First-principles data

When the aqueous oxidation of the In-As bond of In(OH)2(H2O)-AsH2 (a cluster model of InAs) by H2O2 (no further explicit waters, etchant at 1 mol/L, multistep oxidation) is calculated with ωB97M-V/C-PCM//B3LYP-D4 (remark: this method missed its lab check; includes the metal's uptake of water; the metal may hold too few waters), the product-complex free energy at 25 °C, referenced to the free reactants is -250.5 kJ/mol. When an O atom (bonded to 2 Ga and 1 Zn; 2.87 Å from the defect) at an O vacancy holding one H (charge -1; as H on metal; the missing O was bonded to 1 Ga and 3 Zn; nearest metals Ga at 1.8 Å, Zn at 2.1 Å, Zn at 2.2 Å, Zn at 2.8 Å and Zn at 3.2 Å) in amorphous Ga-Zn oxide (Ga:Zn = 1:2) is calculated with r²SCAN (remark: such values missed their lab check; a learned potential made the glass; metals trap two of the electrons, and in HSE06 such forms are almost never as stable as charge +1), the nuclear quadrupole coupling constant C_Q of ¹⁷O is -4.16 MHz and the asymmetry parameter η of the electric field gradient tensor is 0.61. We ran RPBE on r2SCAN geometries on a Nb-on-Ti substitution in tetragonal TiAl3 [I4/mmm] (remark: not checked against measurements) and found that its defect formation energy of dissolved Nb, chemical potentials fixed by bulk Nb and bulk Ti is -0.13 eV. We ran HSE06 on a Ta-on-Al substitution in sapphire (Al2O3) (net spin 1 μB at charge +1 and 2 μB at charge 0) (remark: such values missed their lab check) and found that its full width at half maximum of the emission band at 0 K for electron capture at charge +1 is 0.73 eV and its free-to-bound emission linewidth at 0 K (hole capture in charge state 0) is 0.70 eV.